First-principles data

With PBE, we obtain for MgCd2SSe2 [Imm2] (-3.6% biaxial strain in the (001) plane) a mean atomic volume of 27 Å3/atom.

With PBE, we obtain for tetragonal LaNbO4 (+1.5% shear strain between [110] and [001]) an E(ε) − E(0) of 0.344 meV atom⁻¹ and a τ of 0.507 GPa.